Calculations on a neutral Ni-on-Pt antisite in rhombohedral Ca3Ni7Pt2 [R-3m, No. 166] (supercell size: 36 atoms) with GGA-PBEsol (remark: doubtful) yield a total spin moment m_s of the cell of 6.45 μB.
With MS0, we obtain for a (010)-oriented surface of orthorhombic Hf2NTi [Immm, No. 71] (8.1 Å thick film) a work function Φ of 3.36 eV.
With MS0, we obtain for a neutral S-on-Se antisite in monoclinic Ag2GeHgS2Se2 [C2, No. 5] (32-atom simulation cell, with respect to the elemental phases) (remark: doubtful: it includes the strain energy of another functional's geometry) an E_form of -0.01 eV.
Calculations on substitutional P on the Se site (site 2 of 6) in monoclinic AlIn3Se6 [Cm, No. 8] (1-in-18 replacement) with DFT-LDA yield a total spin moment m_s of the cell of 1 μB and a maximum atom-resolved spin moment of 0.715 μB.